According to HSE06, a (101̄1) slab of Pt₇Ag₆ (space group R3̄m, #166) (film thickness 9.0 Å) has a density of states within about 0.2 eV of the Fermi level of 0.343 states/eV per atom.